Simulation summary

zinc blende Ge0.5Si0.5, Mg_Si, ordered model, neutral, 2 unpaired electrons, 1e20 defects/cm³
functional: r2SCAN + T-matrix and Boltzmann transport
remark: this method missed its lab check; leaves out scattering by the defect's spin or reorientation; the change in the bonds probably reaches beyond the atoms calculated; rough, as its electronic state depends on the k-points; the real, disordered material conducts heat much less well; sensitive to a small gap between the defect's levels
phonon thermal conductivity at 200 K: 56.7 W/m-K
phonon thermal conductivity at 400 K: 34.3 W/m-K
phonon thermal conductivity at 600 K: 26.3 W/m-K

InP, As_In, charge +1, 1 unpaired electron, no free-carrier scattering, 1e20 defects/cm³
functional: HSE06 (partly with r2SCAN force constants) + T-matrix and Boltzmann transport
remark: the same calculation in r2SCAN missed its lab check on dopants that give free carriers; the defect's scattering is probably a little low; leaves out scattering by the defect's spin or reorientation; from a small supercell, whose images affect the defect strongly
phonon thermal conductivity at 200 K: 27.1 W/m-K
phonon thermal conductivity at 400 K: 16.5 W/m-K
phonon thermal conductivity at 600 K: 12.1 W/m-K

rutile GeO2 (space group P42/mnm), W on Ge's site, charge +2, no free-carrier scattering, 1e20 defects/cm³, averaged over directions
functional: r2SCAN + T-matrix and Boltzmann transport
remark: this method missed its lab check on dopants that give free carriers; the defect's scattering is probably a little low
phonon thermal conductivity at 200 K: 52.5 W/m-K
phonon thermal conductivity at 400 K: 27.3 W/m-K
phonon thermal conductivity at 600 K: 18.7 W/m-K

bixbyite In2O3, Bi_In, C2-symmetric In site, charge +2, no free-carrier scattering, 1e20 defects/cm³
functional: PBEsol (partly with r2SCAN force constants) + T-matrix and Boltzmann transport
remark: the same calculation in r2SCAN missed its lab check on dopants that give free carriers; the defect's scattering is probably a little low
phonon thermal conductivity at 200 K: 19.0 W/m-K
phonon thermal conductivity at 400 K: 8.62 W/m-K
phonon thermal conductivity at 600 K: 5.83 W/m-K